Computed values

PET-OMat-S (machine-learned potential) predicts that Co2 In3 (P-3m1, trigonal) has a C$_{44}$ of 47.74 GPa, a Hill-averaged Poisson ratio of 0.291, a longitudinal wave velocity of the polycrystalline aggregate of 4.322 km/s, a polycrystalline transverse sound velocity of 2.348 km/s and a Debye temperature (elastic) of 297.9 K. PET-OMat-S (machine-learned potential) predicts that TaPd2Al (P4/mmm) has a C$_{44}$ of 104.2 GPa, a Hill-averaged Poisson ratio of 0.317, a longitudinal wave velocity of the polycrystalline aggregate of 4.903 km/s, a polycrystalline transverse sound velocity of 2.540 km/s and a Debye temperature (elastic) of 340.6 K. PET-MAD-S 1.6 (machine-learned potential) gives Nb2 W3 Zr1 (P4/mmm, tetragonal) a C$_{44}$ of 46.63 GPa, a Hill-averaged Poisson ratio of 0.363, a longitudinal wave velocity of the polycrystalline aggregate of 4.181 km/s, a polycrystalline transverse sound velocity of 1.936 km/s and a Debye temperature (elastic) of 249.6 K. PET-OMAD-S (machine-learned potential) predicts that Al1 As1 Ga1 N1 (P3m1, trigonal) has a C$_{44}$ of 31.64 GPa, a Hill-averaged Poisson ratio of 0.379, a H$_V$ (empirical estimate) of 3.714 GPa, a longitudinal wave velocity of the polycrystalline aggregate of 5.194 km/s, a polycrystalline transverse sound velocity of 2.296 km/s and a Debye temperature (elastic) of 302.9 K. GFN1-xTB (tight binding) predicts that ordered AlP$_{0.25}$As$_{0.5}$Sb$_{0.25}$ (I-42m, tetragonal) has a C$_{44}$ of 40.84 GPa, a Hill-averaged Poisson ratio of 0.320, a H$_V$ (empirical estimate) of 4.355 GPa, a longitudinal wave velocity of the polycrystalline aggregate of 5.332 km/s, a polycrystalline transverse sound velocity of 2.746 km/s and a Debye temperature (elastic) of 325.4 K. PET-OMAD-S (machine-learned potential) predicts that Rh1 Sn1 Ti1 (P6$_3$/mmc, hexagonal) has a C$_{44}$ of 18.34 GPa, a Hill-averaged Poisson ratio of 0.383, a longitudinal wave velocity of the polycrystalline aggregate of 4.837 km/s, a polycrystalline transverse sound velocity of 2.109 km/s and a Debye temperature (elastic) of 279.3 K. PET-OMat-S (machine-learned potential) gives Al1 As2 Ga6 P5 (R3m, rhombohedral) a C$_{44}$ of 40.73 GPa, a Hill-averaged Poisson ratio of 0.236, a H$_V$ (empirical estimate) of 6.920 GPa, a longitudinal wave velocity of the polycrystalline aggregate of 5.681 km/s, a polycrystalline transverse sound velocity of 3.340 km/s and a Debye temperature (elastic) of 395.4 K. MACE-MPA-0 (machine-learned potential) predicts that In4 P4 S1 Zn1 (R3m, rhombohedral) has a C$_{44}$ of 23.77 GPa, a Hill-averaged Poisson ratio of 0.316, a longitudinal wave velocity of the polycrystalline aggregate of 4.785 km/s, a polycrystalline transverse sound velocity of 2.484 km/s and a Debye temperature (elastic) of 280.9 K.